Computed values

Mg3WP3 (Cmcm) by r2SCAN (remark: without LO-TO splitting) -> highest phonon wavenumber at q = 0 (without LO–TO splitting) 409 cm^-1
As$_{2}$B$_{3}$GaSb$_{2}$ (No. 8), -2% uniaxial strain along [010] by r2SCAN -> longest B–neighbour distance in the first coordination sphere 2.395 angstrom, strain averaged over the two transverse directions 0.348 %
Ba$_{2}$FO$_{3}$Y (No. 129) by r2SCAN -> calculated bandgap 3.87 eV
As$_{2}$IrRuSr (No. 119), on the lattice of BaRuIrAs2 by rev-vdW-DF2 -> calculated bandgap 0.00 eV
STe$_{4}$Zn$_{5}$ (No. 119) by Stillinger-Weber (force field) -> lowest zone-center optical phonon frequency (negative if imaginary) 48.84 cm^-1
LaPdIn2Si (Imm2) by TM -> volume per atom 21.6 A^3/atom
YCuMnGe2 (I-4m2, no. 119), ε = +1.5% along [110], all other strain components zero by HSE06 (remark: without LO-TO splitting) -> highest phonon wavenumber at q = 0 (without LO–TO splitting) 254 cm^-1
GeHf$_{4}$Nb$_{2}$Si$_{3}$Ta$_{2}$ (No. 5) by PET-OMat-S (machine-learned potential) -> volume per atom 18.1 A^3/atom
AgCuIn$_{2}$ (No. 6) by r2SCAN (remark: doubtful) -> Fermi-surface average of v$_{F}$ 10.25 10⁵ m/s
InB3P4 (R3m), at 10 GPa by GFN1-xTB (tight binding) -> average DOS within approximately ±0.2 eV of the Fermi level 0.293 states/eV per atom
AgSSeY (No. 166) by r2SCAN -> lowest zone-center optical phonon frequency (negative if imaginary) 50.69 cm^-1
Li2Ba2ZrS5 (C2/m), +0.5% biaxial strain in the (001) plane by DSH -> calculated smallest direct gap 2.823 eV